| crystal | symmetry | system | functional | remark | semilocal IP [eV] | electron affinity χ from a semilocal functional [eV] |
|---|---|---|---|---|---|---|
| lithium hexachlorohafnate | P3̄1m, no. 162 | (0001) surface | r2SCAN+rVV10 | - | 8.50 | 4.33 |
| holmium(III) arsenate | I4₁/amd, no. 141 | (100) surface | r2SCAN+rVV10 | 4f levels left out | 8.29 | 3.47 |
| Ta₂Mo₂O₁₁ | R3̄m, no. 166 | (0001) surface | r2SCAN+rVV10 | - | 9.01 | 5.90 |
| Dy₆H₈O₃Cl₄ | P3m1, no. 156 | (0001) surface, against: GaAs | r2SCAN+rVV10 | from the mean of two unlike faces; 4f levels left out | 5.80 | 4.31 |